DFT results

compound	space group	system	experiment	method	remark	result
In$_2$Sb$_2$Se$_3$Te$_3$	No. 12	-	-	rVV10	-	volume 30.3 Å³/atom
montroydite (HgO)	No. 62	Cd substituting for Hg (Cd$_\text{Hg}$), 1 in 16	undoped HgO (montroydite, Pnma): band gap 1.9 eV	HSE06+D3(BJ)	-	calculated widest gap near the Fermi level 2.191 eV; calculated gap between filled and empty levels 2.191 eV
Y$_2$CrMnO$_6$	No. 14	-	-	r2SCAN+rVV10	not the ground state	net magnetic moment 0.70 μB/atom
ZrCoSiGe	No. 160	As substituting for Si (As$_\text{Si}$), 25% As	-	r2SCAN	-	lattice constant a 3.831 Å; lattice constant c 14.42 Å; mean distance from the doped site to its 3 nearest neighbours 2.337 Å; change in volume per atom 1.455 %
RhSbS	No. 198	(0 0 1) surface, 6.0 Å film	-	HSE06	-	calculated band gap 0.89 eV
Ga$_{14}$Se$_7$Bi$_2$Te$_{12}$	No. 1	middle pair	-	r2SCAN	-	calculated widest gap near the Fermi level 1.217 eV; calculated gap between filled and empty levels 0.000 eV
Fe$_4$Co	No. 164	(0001) surface, 19.2 Å film	-	HSE12	doubtful: it includes the strain energy of another functional's geometry	surface energy 2.57 J/m2
Pd$_6$AgAl$_2$	No. 69	-	-	PBEsol+DMFT	-	largest lasting moment of a d shell in the paramagnet 0.017 μB; largest instantaneous moment of a d shell 0.652 μB; mass enhancement of the quasiparticles 1.024
Sr$_4$RhAg$_2$	No. 12	-	-	MACE-MPA-0 (machine-learned potential)	without LO-TO splitting	highest zone-center phonon frequency 126 cm-1
Fe$_2$CoAl	No. 216	-	-	PET-OMat-S (machine-learned potential)	-	bulk modulus 186 GPa
In$_4$SnSe$_8$	No. 160	P substituting for Se (P$_\text{Se}$) (next to 3 In), 1 in 16	-	r2SCAN	-	lattice constant a 7.979 Å; lattice constant c 19.39 Å; mean distance from the doped site to its 3 nearest neighbours 2.560 Å; change in volume per atom -0.004 %
KLaTi$_2$O$_6$	No. 12	N substituting for O (N$_\text{O}$) (4-fold site), 1 in 18	-	r2SCAN	-	substitution energy 5.30 eV